DFT results

Formula, Case, Method, Remark, Isotropic ¹⁷⁷Hf hyperfine coupling a [MHz], Axial ¹⁷⁷Hf hyperfine coupling b (A∥ = a + 2b) [MHz]
monoclinic hafnium oxide, "complex of the H interstitial and Hf-site Zr, charge 0, spin 1/2, about C1 symmetry, nucleus: Hf with 7 O at 2.05 to 2.25 Å, 3.34 Å from the atom with the most spin", hybrid DFT (HSE06), hardly checked against measurements for such a metal; this charge is never the stable one; the isotropic part lacks core polarization, 14.3, -0.54